Relaxed structures from a DFT study of a Ga vacancy near the interface of pseudomorphic Al0.25Ga0.75N on GaN(0001)

They can include metastable forms and reference structures, such as a clean host or a free molecule. Learned potentials proposed many of the starting structures, and made any amorphous part.

A periodic cell (Al20Ga139N160, net moment 1 μB), relaxed in r2SCAN:
319
Lattice="12.7344 0 0 0 11.0283 0 0 0 25.7721" pbc="T T T"
N 3.183 1.838 0.664
N 6.367 1.84 0.711
N 9.549 1.838 0.666
N 12.733 1.84 0.71
N 1.589 4.593 0.71
N 4.776 4.594 0.711
N 7.956 4.594 0.713
N 11.143 4.594 0.711
N 3.183 7.353 0.71
N 6.367 7.352 0.666
N 9.549 7.354 0.712
N 12.733 7.351 0.665
N 1.592 10.107 0.709
N 4.773 10.108 0.71
N 7.96 10.108 0.711
N 11.139 10.107 0.71
Ga 1.596 0.922 1.334
Ga 4.77 0.922 1.335
Ga 7.963 0.922 1.338
Ga 11.136 0.922 1.335
Ga -0.001 3.676 1.348
Ga 3.183 3.67 1.337
Ga 9.55 3.67 1.339
Ga 1.586 6.434 1.335
Ga 4.78 6.435 1.337
Ga 7.953 6.436 1.339
Ga 11.146 6.435 1.337
Ga 3.183 9.189 1.346
Ga 6.366 9.184 1.337
Ga 9.549 9.19 1.349
Ga 12.733 9.183 1.334
Ga 6.366 3.676 1.35
N 1.593 0.92 3.288
N 4.774 0.92 3.288
N 7.96 0.92 3.293
N 11.138 0.92 3.288
N 3.183 3.674 3.291
N 6.366 3.676 3.301
N 9.55 3.674 3.294
N 12.733 3.676 3.299
N 1.589 6.431 3.288
N 4.777 6.433 3.292
N 7.956 6.435 3.295
N 11.142 6.433 3.292
N 3.183 9.189 3.295
N 6.367 9.187 3.292
N 9.549 9.189 3.299
N 12.732 9.187 3.288
Ga 3.184 1.837 3.929
Ga 6.366 1.837 3.931
Ga 9.55 1.838 3.934
Ga 12.732 1.836 3.926
Ga 1.592 4.593 3.932
Ga 4.773 4.596 3.932
Ga 7.959 4.596 3.932
Ga 11.142 4.595 3.932
Ga 0 7.35 3.93
Ga 3.182 7.35 3.928
Ga 6.365 7.353 3.936
Ga 9.551 7.351 3.933
Ga 1.591 10.108 3.921
Ga 4.775 10.11 3.927
Ga 7.957 10.109 3.932
Ga 11.142 10.11 3.926
N 3.186 1.834 5.878
N 6.367 1.839 5.886
N 9.55 1.839 5.888
N 12.73 1.833 5.877
N 1.591 4.589 5.888
N 4.773 4.595 5.888
N 7.959 4.598 5.888
N 11.143 4.595 5.888
N 0.004 7.348 5.879
N 3.179 7.348 5.878
N 6.364 7.353 5.891
N 9.553 7.353 5.889
N 1.592 10.107 5.875
N 4.774 10.112 5.877
N 7.958 10.109 5.888
N 11.143 10.112 5.877
Ga 1.591 0.904 6.516
Ga 4.775 0.917 6.52
Ga 7.958 0.919 6.522
Ga 11.143 0.917 6.52
Ga 0 3.667 6.524
Ga 3.183 3.668 6.524
Ga 6.366 3.678 6.522
Ga 9.55 3.678 6.522
Ga 1.592 6.429 6.52
Ga 4.768 6.436 6.525
Ga 7.958 6.436 6.524
Ga 11.147 6.435 6.524
Ga 0.011 9.195 6.517
Ga 3.173 9.194 6.527
Ga 6.361 9.194 6.525
Ga 9.555 9.193 6.524
N 1.59 1.081 8.42
N 3.31 9.114 8.428
N 12.592 9.107 8.421
N 4.785 0.923 8.478
N 7.958 0.922 8.479
N 11.13 0.924 8.478
N 3.191 3.675 8.481
N 6.37 3.677 8.481
N 9.546 3.678 8.479
N 12.726 3.673 8.483
N 1.592 6.416 8.478
N 4.776 6.426 8.481
N 7.959 6.438 8.48
N 11.141 6.425 8.481
N 6.372 9.196 8.48
N 9.545 9.195 8.483
Ga 3.198 1.825 9.12
Ga 6.37 1.84 9.116
Ga 9.544 1.842 9.114
Ga 12.717 1.822 9.124
Ga 1.593 4.581 9.114
Ga 4.778 4.594 9.116
Ga 7.959 4.601 9.115
Ga 11.136 4.592 9.117
Ga 0.017 7.341 9.12
Ga 3.166 7.348 9.118
Ga 6.362 7.357 9.109
Ga 9.554 7.355 9.112
Ga 4.765 10.123 9.119
Ga 7.955 10.116 9.116
Ga 11.145 10.128 9.123
N 3.19 1.842 11.071
N 6.367 1.835 11.075
N 9.549 1.838 11.07
N 12.725 1.839 11.077
N 1.593 4.594 11.074
N 4.776 4.594 11.073
N 7.96 4.597 11.073
N 11.135 4.594 11.074
N 3.184 7.338 11.075
N 12.732 7.341 11.071
N 6.366 7.354 11.066
N 9.55 7.351 11.072
N 4.785 10.115 11.075
N 7.955 10.114 11.073
N 11.136 10.115 11.077
N 1.588 10.11 11.346
Ga 4.776 0.92 11.718
Ga 7.959 0.921 11.714
Ga 11.136 0.921 11.72
Ga 1.592 0.971 11.716
Ga 3.187 3.68 11.712
Ga 6.368 3.675 11.702
Ga 9.546 3.673 11.713
Ga 12.729 3.682 11.701
Ga 1.59 6.43 11.717
Ga 4.782 6.428 11.71
Ga 7.956 6.434 11.709
Ga 11.136 6.428 11.711
Ga 3.226 9.163 11.697
Ga 6.372 9.188 11.71
Ga 9.542 9.19 11.7
Ga 12.688 9.161 11.714
N 6.366 3.676 13.649
N 12.731 3.677 13.649
N 9.547 9.19 13.648
N 1.621 0.948 13.682
N 4.744 0.937 13.676
N 7.988 0.937 13.674
N 11.108 0.937 13.678
N 3.184 3.642 13.673
N 9.548 3.64 13.673
N 1.559 6.449 13.676
N 4.806 6.45 13.671
N 11.17 6.449 13.672
N 7.926 6.451 13.671
N 12.723 9.149 13.682
N 3.189 9.185 13.654
N 6.367 9.154 13.671
Al 3.187 1.842 14.282
Ga 6.367 1.84 14.291
Al 9.547 1.839 14.279
Ga 12.728 1.842 14.295
Ga 1.59 4.593 14.291
Ga 4.776 4.595 14.29
Ga 7.957 4.596 14.289
Ga 11.139 4.595 14.29
Ga 3.183 7.346 14.292
Al 12.731 7.345 14.281
Al 6.367 7.352 14.276
Ga 9.548 7.352 14.289
Ga 1.59 10.109 14.282
Ga 4.779 10.111 14.293
Ga 7.957 10.109 14.29
Ga 11.134 10.11 14.295
N 3.183 1.839 16.173
N 9.549 1.838 16.172
N 6.366 1.874 16.246
N 12.732 1.874 16.248
N 1.559 4.576 16.246
N 4.805 4.577 16.245
N 7.926 4.577 16.245
N 11.172 4.577 16.246
N 3.182 7.387 16.246
N 6.366 7.352 16.169
N 9.549 7.388 16.245
N 12.733 7.35 16.172
N 1.621 10.091 16.24
N 4.744 10.091 16.247
N 7.988 10.091 16.246
N 11.109 10.091 16.248
Ga 1.597 0.922 16.849
Al 6.366 3.676 16.847
Al 12.732 3.677 16.848
Ga -0.001 9.183 16.849
Al 3.181 9.19 16.844
Al 9.548 9.189 16.847
Ga 4.769 0.923 16.852
Ga 7.963 0.922 16.852
Ga 11.134 0.923 16.853
Ga 3.183 3.67 16.852
Ga 9.548 3.669 16.851
Ga 1.584 6.435 16.851
Ga 4.781 6.436 16.851
Ga 7.951 6.437 16.85
Ga 11.146 6.436 16.852
Ga 6.366 9.182 16.851
N 6.366 3.676 18.737
N 12.732 3.676 18.738
N 3.182 9.19 18.735
N 9.549 9.19 18.737
N 1.623 0.938 18.805
N 4.741 0.938 18.807
N 7.99 0.938 18.807
N 11.108 0.938 18.807
N 3.182 3.638 18.807
N 9.549 3.638 18.806
N 1.557 6.452 18.806
N 4.807 6.452 18.806
N 7.924 6.452 18.806
N 11.174 6.452 18.806
N 6.365 9.152 18.806
N 12.733 9.152 18.805
Ga -0.001 1.844 19.412
Al 3.182 1.838 19.41
Ga 6.366 1.845 19.412
Al 9.549 1.838 19.411
Ga 1.585 4.591 19.412
Ga 4.78 4.592 19.412
Ga 7.952 4.592 19.412
Ga 11.146 4.592 19.412
Ga 3.182 7.359 19.411
Al 6.366 7.352 19.411
Ga 9.549 7.358 19.412
Al 12.733 7.352 19.41
Ga 1.596 10.105 19.411
Ga 4.768 10.105 19.412
Ga 7.963 10.106 19.412
Ga 11.135 10.105 19.412
N 3.182 1.838 21.298
N 9.549 1.838 21.299
N 6.366 7.352 21.298
N 12.733 7.352 21.298
N 6.366 1.876 21.368
N 12.733 1.876 21.368
N 1.558 4.576 21.368
N 4.807 4.576 21.368
N 7.925 4.576 21.368
N 11.174 4.576 21.368
N 3.183 7.39 21.367
N 9.549 7.39 21.368
N 1.623 10.09 21.367
N 4.741 10.09 21.368
N 7.99 10.09 21.368
N 11.108 10.09 21.368
Ga 1.597 0.922 21.973
Ga 4.768 0.922 21.973
Ga 7.964 0.922 21.974
Ga 11.134 0.922 21.973
Ga 3.182 3.668 21.973
Al 6.366 3.676 21.974
Ga 9.549 3.668 21.974
Al 12.733 3.676 21.974
Ga 1.584 6.437 21.973
Ga 4.781 6.437 21.973
Ga 7.951 6.436 21.974
Ga 11.148 6.437 21.973
Al 3.182 9.19 21.973
Ga 6.366 9.182 21.973
Al 9.549 9.19 21.974
Ga 12.733 9.182 21.973
N 1.625 0.939 23.928
N 4.74 0.939 23.928
N 7.992 0.939 23.928
N 11.106 0.939 23.928
N 3.183 3.636 23.928
N 9.549 3.636 23.929
N 6.366 3.676 23.866
N 12.733 3.676 23.865
N 1.556 6.453 23.928
N 4.809 6.453 23.928
N 7.923 6.453 23.929
N 11.176 6.453 23.928
N 6.366 9.149 23.928
N 12.733 9.149 23.928
N 3.182 9.19 23.864
N 9.549 9.19 23.865
Al 3.183 1.838 24.54
Ga 6.366 1.842 24.532
Al 9.549 1.838 24.541
Ga 12.733 1.842 24.531
Ga 1.587 4.592 24.531
Ga 4.778 4.593 24.532
Ga 7.954 4.593 24.534
Ga 11.145 4.592 24.532
Ga 3.183 7.356 24.531
Al 6.366 7.352 24.541
Ga 9.549 7.356 24.533
Al 12.733 7.351 24.54
Ga 1.594 10.107 24.531
Ga 4.771 10.106 24.531
Ga 7.962 10.107 24.532
Ga 11.137 10.106 24.531

A periodic cell (Al20Ga139N160, charge +3), relaxed in r2SCAN:
319
Lattice="12.7344 0 0 0 11.0283 0 0 0 25.7721" pbc="T T T"
N 0.004 1.848 0.716
N 3.193 1.849 0.667
N 6.381 1.849 0.714
N 9.563 1.845 0.674
N 1.597 4.602 0.716
N 4.787 4.601 0.714
N 7.969 4.602 0.716
N 11.152 4.605 0.719
N 0.007 7.36 0.674
N 3.191 7.363 0.733
N 6.38 7.359 0.672
N 9.563 7.365 0.723
N 1.604 10.115 0.73
N 4.784 10.115 0.73
N 7.977 10.116 0.719
N 11.151 10.116 0.718
Ga 1.604 0.94 1.317
Ga 4.783 0.94 1.315
Ga 7.978 0.93 1.328
Ga 11.147 0.926 1.335
Ga 0.005 3.684 1.339
Ga 3.192 3.682 1.323
Ga 6.38 3.685 1.335
Ga 9.562 3.677 1.329
Ga 1.586 6.439 1.325
Ga 4.797 6.439 1.317
Ga 7.969 6.442 1.327
Ga 11.156 6.444 1.335
Ga 0.003 9.19 1.324
Ga 3.193 9.199 1.342
Ga 6.389 9.19 1.318
Ga 9.567 9.2 1.348
N 1.605 0.945 3.284
N 4.793 0.943 3.285
N 7.98 0.928 3.296
N 11.156 0.918 3.306
N 0.009 3.685 3.299
N 3.196 3.688 3.289
N 6.385 3.688 3.299
N 9.567 3.681 3.296
N 1.589 6.438 3.304
N 4.8 6.438 3.292
N 7.976 6.444 3.295
N 11.164 6.448 3.309
N 0.011 9.194 3.298
N 6.402 9.194 3.293
N 9.58 9.201 3.319
N 3.201 9.202 3.352
Ga 9.571 1.847 3.924
Ga 0.007 1.852 3.921
Ga 3.197 1.855 3.913
Ga 6.394 1.854 3.909
Ga 1.599 4.591 3.915
Ga 4.791 4.595 3.911
Ga 7.98 4.605 3.913
Ga 11.155 4.605 3.919
Ga 3.197 7.32 3.863
Ga 0.009 7.369 3.939
Ga 6.391 7.356 3.913
Ga 9.566 7.361 3.922
Ga 4.834 10.143 3.855
Ga 7.992 10.123 3.919
Ga 11.169 10.116 3.946
Ga 1.572 10.151 3.869
N 0.012 1.846 5.875
N 6.393 1.848 5.879
N 9.575 1.842 5.891
N 3.209 1.852 5.868
N 1.604 4.598 5.885
N 4.79 4.607 5.881
N 7.978 4.607 5.88
N 11.157 4.612 5.886
N 3.196 7.344 5.894
N 0.023 7.388 5.934
N 6.385 7.362 5.885
N 9.567 7.365 5.891
N 1.611 10.149 5.881
N 4.825 10.132 5.883
N 7.998 10.118 5.893
N 11.212 10.101 5.947
Ga 3.208 9.211 6.074
Ga 7.984 0.932 6.507
Ga 11.169 0.931 6.52
Ga 4.793 0.957 6.481
Ga 0.003 3.675 6.509
Ga 3.199 3.682 6.507
Ga 6.39 3.69 6.491
Ga 9.566 3.684 6.505
Ga 1.591 6.42 6.497
Ga 4.807 6.435 6.489
Ga 7.981 6.438 6.508
Ga 11.15 6.442 6.508
Ga 6.414 9.192 6.487
Ga 9.592 9.195 6.519
Ga 1.613 0.965 6.562
Ga 0.088 9.217 6.565
N 1.599 1.01 8.439
N 7.97 0.925 8.475
N 11.153 0.917 8.485
N 4.789 0.957 8.451
N 3.209 3.696 8.473
N 6.387 3.699 8.46
N 9.548 3.683 8.468
N 12.705 3.685 8.474
N 1.571 6.405 8.467
N 4.787 6.46 8.46
N 7.961 6.45 8.473
N 11.136 6.45 8.474
N 6.393 9.19 8.459
N 9.613 9.195 8.489
N 0.186 9.234 8.701
Ga 0.037 1.813 9.077
Ga 3.142 1.821 9.077
Ga 6.41 1.888 9.108
Ga 9.565 1.852 9.112
Ga 1.575 4.515 9.103
Ga 4.8 4.564 9.108
Ga 7.976 4.612 9.113
Ga 11.127 4.59 9.109
Ga 6.386 7.355 9.125
Ga 9.549 7.357 9.127
Ga 8.031 10.128 9.113
Ga 3.166 7.017 9.208
Ga 12.717 7.246 9.169
Ga 11.153 10.159 9.18
Ga 5.082 10.307 9.191
N 1.405 9.515 9.347
N 1.422 9.7 10.619
N 3.18 1.837 11.047
N 4.746 10.114 11.032
N 6.349 1.832 11.058
N 9.531 1.834 11.062
N 12.697 1.828 11.056
N 1.579 4.579 11.061
N 4.773 4.596 11.059
N 7.946 4.595 11.065
N 11.106 4.582 11.064
N 3.171 7.302 11.065
N 9.525 7.348 11.076
N 12.687 7.285 11.085
N 6.351 7.352 11.063
N 7.919 10.11 11.06
N 11.075 10.12 11.104
Ga 3.178 9.151 11.606
Ga 4.761 0.947 11.735
Ga 7.945 0.921 11.722
Ga 11.103 0.928 11.743
Ga 3.189 3.703 11.719
Ga 6.366 3.672 11.714
Ga 9.522 3.663 11.725
Ga 12.691 3.697 11.708
Ga 4.801 6.412 11.743
Ga 7.943 6.422 11.727
Ga 11.08 6.395 11.743
Ga 12.575 9.112 11.713
Ga 6.364 9.167 11.735
Ga 9.491 9.179 11.73
Ga 1.569 1.19 11.77
Ga 1.546 6.395 11.752
N 3.135 9.201 13.537
N 1.603 0.934 13.645
N 6.348 3.675 13.645
N 12.716 3.673 13.642
N 12.713 9.152 13.631
N 4.727 0.935 13.662
N 7.969 0.934 13.667
N 11.089 0.938 13.68
N 3.167 3.637 13.661
N 9.53 3.638 13.672
N 1.54 6.444 13.674
N 7.904 6.45 13.671
N 11.147 6.446 13.679
N 4.785 6.453 13.671
N 6.336 9.154 13.664
N 9.52 9.186 13.657
Al 3.182 1.843 14.294
Ga 6.356 1.84 14.307
Al 9.525 1.84 14.295
Ga 12.692 1.845 14.317
Ga 1.574 4.584 14.311
Ga 4.762 4.592 14.31
Ga 7.941 4.594 14.308
Ga 11.118 4.589 14.313
Ga 9.524 7.349 14.315
Al 12.709 7.343 14.287
Ga 3.16 7.358 14.282
Al 6.351 7.35 14.295
Ga 1.565 10.098 14.276
Ga 4.741 10.106 14.279
Ga 7.934 10.113 14.312
Ga 11.11 10.111 14.304
N 3.166 1.838 16.165
N 9.534 1.838 16.175
N 6.349 1.874 16.245
N 12.722 1.873 16.246
N 1.547 4.578 16.246
N 4.789 4.58 16.246
N 7.912 4.578 16.248
N 11.16 4.576 16.25
N 3.167 7.399 16.221
N 6.351 7.354 16.171
N 12.718 7.356 16.163
N 1.607 10.092 16.212
N 4.718 10.088 16.219
N 7.969 10.093 16.248
N 11.097 10.09 16.241
N 9.534 7.387 16.252
Ga 1.584 0.921 16.862
Ga 4.753 0.92 16.859
Ga 7.949 0.924 16.869
Ga 11.118 0.922 16.867
Ga 3.169 3.671 16.868
Al 6.352 3.678 16.861
Ga 9.535 3.669 16.869
Al 12.72 3.679 16.864
Ga 1.571 6.442 16.857
Ga 4.764 6.442 16.86
Ga 7.936 6.437 16.869
Ga 11.133 6.438 16.866
Al 3.165 9.193 16.851
Ga 6.346 9.184 16.861
Al 9.533 9.19 16.86
Ga 12.719 9.184 16.86
N 6.356 3.679 18.742
N 12.726 3.678 18.743
N 3.171 9.194 18.732
N 9.54 9.194 18.741
N 1.616 0.938 18.804
N 4.731 0.938 18.803
N 7.981 0.941 18.812
N 11.101 0.94 18.809
N 3.174 3.639 18.81
N 9.541 3.641 18.812
N 1.551 6.457 18.802
N 4.795 6.457 18.805
N 7.915 6.455 18.813
N 11.167 6.456 18.81
N 6.353 9.157 18.805
N 12.727 9.156 18.804
Al 3.175 1.839 19.419
Ga 6.357 1.848 19.423
Al 9.542 1.841 19.421
Ga 12.726 1.847 19.423
Ga 1.577 4.596 19.422
Ga 4.772 4.596 19.422
Ga 7.943 4.595 19.425
Ga 11.14 4.595 19.424
Ga 3.174 7.364 19.422
Al 6.356 7.356 19.419
Ga 9.542 7.362 19.423
Al 12.727 7.356 19.418
Ga 1.589 10.108 19.424
Ga 4.758 10.108 19.423
Ga 7.954 10.108 19.422
Ga 11.127 10.108 19.422
N 3.18 1.841 21.304
N 9.548 1.842 21.305
N 6.363 7.358 21.305
N 12.732 7.358 21.304
N 6.363 1.88 21.374
N 12.732 1.88 21.374
N 1.556 4.583 21.373
N 4.804 4.583 21.374
N 7.923 4.581 21.375
N 11.172 4.581 21.375
N 3.18 7.396 21.374
N 9.548 7.395 21.374
N 1.622 10.095 21.375
N 4.738 10.094 21.375
N 7.988 10.094 21.374
N 11.108 10.094 21.374
Ga 1.595 0.927 21.98
Ga 4.766 0.927 21.979
Ga 7.963 0.927 21.978
Ga 11.133 0.927 21.978
Ga 3.18 3.674 21.976
Al 6.365 3.681 21.978
Ga 9.548 3.673 21.979
Al 12.732 3.681 21.979
Ga 1.583 6.443 21.979
Ga 4.778 6.443 21.979
Ga 7.95 6.442 21.978
Ga 11.146 6.442 21.978
Al 3.181 9.195 21.983
Ga 6.364 9.188 21.98
Al 9.548 9.194 21.979
Ga 12.732 9.187 21.98
N 1.629 0.944 23.938
N 4.745 0.944 23.938
N 7.998 0.945 23.935
N 11.111 0.944 23.934
N 3.186 3.643 23.933
N 9.555 3.642 23.936
N 0.002 3.683 23.872
N 6.371 3.683 23.871
N 1.561 6.46 23.939
N 4.811 6.461 23.939
N 7.929 6.46 23.936
N 11.181 6.46 23.936
N 0.004 9.157 23.939
N 3.187 9.196 23.879
N 6.37 9.158 23.939
N 9.555 9.196 23.872
Ga 0 1.849 24.529
Al 3.187 1.846 24.536
Ga 6.374 1.849 24.526
Al 9.556 1.845 24.541
Ga 1.591 4.598 24.528
Ga 4.783 4.598 24.526
Ga 7.96 4.599 24.529
Ga 11.149 4.601 24.531
Al 0.002 7.358 24.54
Ga 3.186 7.363 24.535
Al 6.373 7.358 24.538
Ga 9.556 7.364 24.532
Ga 1.599 10.113 24.534
Ga 4.776 10.113 24.533
Ga 7.97 10.114 24.53
Ga 11.142 10.114 24.53

A periodic cell (Al20Ga139N160, charge +2, net moment 1 μB), relaxed in r2SCAN:
319
Lattice="12.7344 0 0 0 11.0283 0 0 0 25.7721" pbc="T T T"
N 0.011 1.834 0.726
N 3.192 1.831 0.677
N 6.377 1.833 0.72
N 9.566 1.833 0.678
N 1.599 4.588 0.728
N 4.785 4.584 0.72
N 7.97 4.589 0.717
N 11.158 4.591 0.725
N 0.012 7.349 0.679
N 3.194 7.346 0.725
N 6.38 7.345 0.673
N 9.567 7.351 0.723
N 1.607 10.103 0.726
N 4.788 10.104 0.724
N 7.978 10.102 0.72
N 11.156 10.106 0.724
Ga 1.606 0.917 1.337
Ga 4.78 0.92 1.334
Ga 7.977 0.917 1.333
Ga 11.15 0.916 1.346
Ga 3.193 3.661 1.339
Ga 6.38 3.67 1.343
Ga 9.564 3.667 1.336
Ga 1.594 6.429 1.338
Ga 4.796 6.425 1.327
Ga 7.971 6.43 1.331
Ga 11.163 6.432 1.342
Ga 0.012 9.18 1.337
Ga 3.198 9.183 1.339
Ga 6.386 9.178 1.327
Ga 0.009 3.667 1.356
Ga 9.569 9.186 1.351
N 1.606 0.905 3.312
N 4.782 0.915 3.309
N 7.978 0.914 3.299
N 11.161 0.911 3.32
N 0.015 3.659 3.324
N 3.193 3.654 3.312
N 6.384 3.667 3.304
N 9.571 3.671 3.302
N 1.6 6.426 3.314
N 4.799 6.416 3.298
N 7.982 6.427 3.296
N 11.173 6.432 3.314
N 0.024 9.184 3.312
N 3.209 9.176 3.315
N 6.396 9.178 3.297
N 9.583 9.186 3.317
Ga 3.186 1.821 3.948
Ga 6.386 1.83 3.921
Ga 9.566 1.836 3.931
Ga 1.605 4.582 3.932
Ga 4.79 4.574 3.923
Ga 7.977 4.588 3.923
Ga 11.159 4.591 3.935
Ga 3.207 7.327 3.897
Ga 6.393 7.338 3.919
Ga 9.573 7.345 3.93
Ga 1.615 10.098 3.907
Ga 4.811 10.102 3.895
Ga 7.989 10.105 3.923
Ga 11.172 10.103 3.949
Ga 0.019 1.823 3.951
Ga 0.018 7.358 3.952
N 0.037 1.805 5.938
N 3.166 1.796 5.936
N 6.377 1.822 5.887
N 9.565 1.84 5.892
N 1.606 4.586 5.9
N 4.78 4.561 5.89
N 7.973 4.586 5.886
N 11.169 4.598 5.904
N 3.218 7.318 5.891
N 6.394 7.333 5.882
N 9.581 7.348 5.895
N 0.035 7.388 5.94
N 1.661 10.074 5.91
N 4.825 10.095 5.888
N 8 10.103 5.889
N 11.204 10.102 5.935
Ga 3.254 9.151 6.388
Ga 4.791 0.91 6.507
Ga 7.975 0.914 6.516
Ga 11.143 0.924 6.534
Ga 3.186 3.648 6.526
Ga 0.017 3.662 6.528
Ga 6.385 3.661 6.513
Ga 9.567 3.681 6.521
Ga 1.609 6.419 6.513
Ga 4.819 6.395 6.501
Ga 7.992 6.421 6.515
Ga 11.173 6.442 6.531
Ga 6.423 9.165 6.499
Ga 9.591 9.184 6.524
Ga 1.596 0.842 6.574
Ga 0.076 9.226 6.576
N 4.745 0.867 8.464
N 7.948 0.919 8.474
N 11.096 0.954 8.484
N 3.151 3.589 8.488
N 0.017 3.653 8.488
N 6.367 3.658 8.474
N 9.565 3.709 8.478
N 4.81 6.39 8.458
N 7.993 6.434 8.472
N 1.629 6.457 8.47
N 11.218 6.501 8.491
N 6.408 9.161 8.456
N 9.607 9.2 8.485
N 1.469 0.627 8.645
N 0.204 9.443 8.646
Ga 3.152 1.734 9.145
Ga 6.361 1.826 9.117
Ga 9.518 1.876 9.122
Ga 4.765 4.534 9.117
Ga 1.595 4.576 9.127
Ga 7.962 4.6 9.117
Ga 11.161 4.626 9.12
Ga 3.241 7.267 9.106
Ga 6.401 7.325 9.11
Ga 0.083 7.42 9.148
Ga 9.58 7.36 9.124
Ga 4.87 10.096 9.102
Ga 7.996 10.117 9.118
Ga 12.665 1.823 9.159
N 1.43 10.208 9.179
Ga 11.141 10.186 9.159
N 1.476 10.18 10.753
N 3.168 7.372 11.02
N 6.356 7.355 11.05
N 4.746 10.114 11.018
N 3.154 1.838 11.064
N 6.336 1.84 11.06
N 9.515 1.862 11.066
N 12.679 1.873 11.086
N 1.579 4.614 11.066
N 4.75 4.602 11.059
N 7.94 4.607 11.065
N 11.124 4.624 11.066
N 9.538 7.365 11.07
N 12.729 7.38 11.068
N 7.927 10.121 11.062
N 11.091 10.147 11.087
Ga 3.126 9.223 11.58
Ga 4.751 0.931 11.71
Ga 7.934 0.932 11.719
Ga 1.537 0.961 11.663
Ga 11.091 0.952 11.741
Ga 3.164 3.686 11.715
Ga 6.351 3.685 11.703
Ga 9.531 3.696 11.719
Ga 12.708 3.711 11.716
Ga 1.573 6.447 11.713
Ga 4.775 6.441 11.706
Ga 7.948 6.44 11.716
Ga 11.126 6.453 11.717
Ga 6.349 9.183 11.707
Ga 9.512 9.2 11.716
Ga 12.674 9.219 11.663
N 3.131 9.22 13.537
N 1.595 0.935 13.612
N 4.722 0.943 13.649
N 6.346 3.687 13.639
N 12.718 3.694 13.646
N 4.783 6.467 13.648
N 6.337 9.165 13.649
N 9.525 9.202 13.648
N 12.723 9.181 13.613
N 7.967 0.949 13.666
N 11.084 0.955 13.678
N 3.163 3.648 13.658
N 9.534 3.657 13.668
N 1.547 6.466 13.651
N 7.909 6.463 13.663
N 11.159 6.469 13.663
Al 3.159 1.843 14.258
Ga 6.345 1.849 14.292
Al 9.524 1.856 14.287
Ga 12.713 1.852 14.284
Ga 1.576 4.609 14.293
Ga 4.755 4.606 14.288
Ga 7.939 4.607 14.295
Ga 11.124 4.612 14.298
Ga 3.162 7.381 14.259
Al 6.348 7.362 14.273
Ga 9.532 7.364 14.296
Al 12.719 7.373 14.26
Ga 1.567 10.124 14.275
Ga 4.738 10.115 14.26
Ga 7.933 10.122 14.294
Ga 11.12 10.124 14.285
N 3.162 1.844 16.146
N 12.721 7.369 16.148
N 9.533 1.849 16.171
N 6.346 1.882 16.237
N 12.723 1.883 16.231
N 1.548 4.591 16.236
N 4.789 4.588 16.234
N 7.911 4.586 16.241
N 11.16 4.589 16.243
N 3.169 7.408 16.211
N 6.351 7.361 16.158
N 9.536 7.396 16.241
N 1.608 10.101 16.218
N 4.719 10.096 16.211
N 7.97 10.1 16.239
N 11.099 10.099 16.231
Ga 1.583 0.931 16.849
Ga 4.748 0.928 16.841
Ga 11.122 0.932 16.849
Ga 3.168 3.676 16.847
Al 6.35 3.685 16.847
Al 12.722 3.686 16.845
Ga 4.764 6.449 16.843
Ga 1.573 6.453 16.841
Al 3.166 9.201 16.84
Ga 6.346 9.191 16.845
Al 9.535 9.199 16.845
Ga 12.72 9.193 16.849
Ga 7.947 0.932 16.855
Ga 9.536 3.68 16.857
Ga 7.937 6.446 16.853
Ga 11.138 6.449 16.85
N 6.356 3.682 18.734
N 12.726 3.681 18.733
N 3.173 9.196 18.727
N 9.542 9.197 18.733
N 1.615 0.942 18.799
N 4.731 0.941 18.795
N 7.981 0.944 18.805
N 11.101 0.944 18.801
N 3.174 3.642 18.799
N 9.542 3.645 18.807
N 1.551 6.46 18.795
N 4.796 6.46 18.796
N 7.916 6.459 18.804
N 11.169 6.46 18.802
N 6.354 9.159 18.798
N 12.727 9.159 18.799
Al 3.175 1.842 19.409
Ga 6.356 1.849 19.411
Al 9.543 1.843 19.412
Ga 12.726 1.85 19.413
Ga 1.578 4.598 19.409
Ga 4.771 4.598 19.41
Ga 7.944 4.597 19.415
Ga 11.141 4.598 19.413
Ga 3.175 7.365 19.412
Al 6.357 7.358 19.409
Ga 9.543 7.365 19.412
Al 12.728 7.358 19.41
Ga 1.589 10.111 19.414
Ga 4.759 10.111 19.412
Ga 7.955 10.111 19.412
Ga 11.128 10.112 19.413
N 3.181 1.84 21.299
N 9.549 1.84 21.301
N -0.001 7.355 21.3
N 6.364 7.354 21.299
N 6.363 1.877 21.369
N 12.733 1.878 21.37
N 1.557 4.579 21.368
N 4.805 4.579 21.368
N 7.924 4.578 21.372
N 11.174 4.579 21.371
N 3.181 7.393 21.369
N 9.55 7.392 21.37
N 1.623 10.092 21.37
N 4.739 10.092 21.369
N 7.989 10.091 21.369
N 11.109 10.092 21.37
Ga 1.596 0.924 21.975
Ga 4.766 0.924 21.974
Ga 7.964 0.924 21.973
Ga 11.135 0.924 21.975
Al -0.001 3.678 21.976
Ga 3.181 3.67 21.973
Al 6.365 3.677 21.974
Ga 9.55 3.67 21.975
Ga 1.584 6.438 21.975
Ga 4.78 6.438 21.973
Ga 7.951 6.439 21.973
Ga 11.148 6.439 21.974
Al 3.182 9.191 21.976
Ga 6.365 9.184 21.973
Al 9.55 9.192 21.975
Ga 12.733 9.184 21.975
N 1.63 0.937 23.937
N 4.744 0.937 23.935
N 7.999 0.938 23.935
N 11.114 0.937 23.936
N 3.186 3.633 23.935
N 9.557 3.634 23.936
N 0.005 3.674 23.873
N 6.371 3.674 23.87
N 1.562 6.45 23.937
N 4.814 6.451 23.935
N 7.931 6.452 23.934
N 11.184 6.452 23.936
N 0.005 9.149 23.937
N 6.372 9.149 23.935
N 3.188 9.188 23.874
N 9.558 9.189 23.872
Ga 0.004 1.84 24.535
Al 3.188 1.836 24.541
Ga 6.373 1.84 24.53
Al 9.558 1.836 24.543
Ga 1.592 4.59 24.535
Ga 4.783 4.589 24.53
Ga 7.961 4.591 24.529
Ga 11.152 4.592 24.535
Al 6.374 7.349 24.539
Al 0.006 7.35 24.543
Ga 3.188 7.352 24.532
Ga 9.558 7.355 24.533
Ga 1.6 10.105 24.533
Ga 4.778 10.105 24.531
Ga 7.971 10.105 24.53
Ga 11.145 10.106 24.534
